{"formula": "SiF(CH3)2* → Si(CH3)2* + F* on Ir(111)", "xc": "harmonic transition-state theory on rev-vdW-DF2", "remark": "this method missed its lab check on barriers", "base-10 logarithm of the forward reaction rate constant in s⁻¹ at 200 °C": -0.2, "base-10 logarithm of the forward reaction rate constant in s⁻¹ at 300 °C": 2.1, "base-10 logarithm of the forward reaction rate constant in s⁻¹ at 400 °C": 3.7, "log10(k_rev/s⁻¹) at 300 °C, per site at unit coverages": 10.3}